Computed values

[r2SCAN] Hf3AgC2 in P63/mmc, #194: shear modulus = 64 GPa, Young's modulus = 168 GPa
[r2SCAN+U] Zn7OsW8O32 in P2, #3: bulk modulus = 171 GPa